Computed values

r²SCAN run on orthorhombic Bi4 Ca2 Rh3 (space group Fmmm, orthorhombic) finished: mean Bader charge (Ca) = 1.42 e, mean Bader charge (Rh) = -0.71 e, mean Bader charge (Bi) = -0.18 e
r²SCAN run on tetragonal Cu1 Ga12 Mg3 (space group P4/mmm, tetragonal) finished: colour CIELAB (L*) = 95, colour CIELAB (a*) = 2, colour CIELAB (b*) = 0.00, colour CIELAB (C*) = 2
r²SCAN run on orthorhombic La1 O1 Se1 (space group Cmce, orthorhombic) finished: electrons per atom (filled shells, La 5d) = 1.2, band centre from the valence band top (filled shells, La 5d) = -4.08 eV, electrons per atom (filled shells, La 4f) = 0.2, band centre from the valence band top (filled shells, La 4f) = -3.29 eV, electrons per atom (filled shells, O 2p) = 4.7, band centre from the valence band top (filled shells, O 2p) = -3.93 eV
r²SCAN run on tetragonal Ga1 Ge3 Rh4 Y2 (space group P4̄m2, tetragonal) finished: colour CIELAB (L*) = 76, colour CIELAB (a*) = 0.00, colour CIELAB (b*) = 3, colour CIELAB (C*) = 3
r²SCAN run on hexagonal Al3 Mg3 Sc2 (space group P6̄m2, hexagonal) finished: plasma frequency = 3.96 eV, rms Fermi velocity = 4.52 ×10⁵ m/s, resistivity times mean free path = 16.3 ×10⁻¹⁶ Ω m², lowest plasma frequency = 3.85 eV, highest plasma frequency = 4.17 eV, resistivity times mean free path along best axis = 12.7 ×10⁻¹⁶ Ω m²
r²SCAN run on cubic Ba4 Nb3 O12 Y1 (space group Im3̄m, cubic) finished: plasma frequency = 2.23 eV, rms Fermi velocity = 2.99 ×10⁵ m/s, resistivity times mean free path = 31.3 ×10⁻¹⁶ Ω m², spin polarisation of current = 63 %
r²SCAN run on tetragonal Ga1 Rh4 Y5 (space group P4/mmm, tetragonal) finished: nearest neighbours (Y–Rh) = 2.95 Å, nearest neighbours (Y–Ga) = 3.08 Å
r²SCAN run on monoclinic F10 Sr1 Zr2 (space group C2/c, monoclinic) finished: volume = 14.8 Å³/atom